Computed values

V9Te7Se in No. 1 by DFT (PBEsol) -> mean distance from Te to its 5 nearest neighbours 2.721 Å
YAgTeS in Cmm2 by r2SCAN meta-GGA -> mean distance from Te to its 5 nearest neighbours 2.981 Å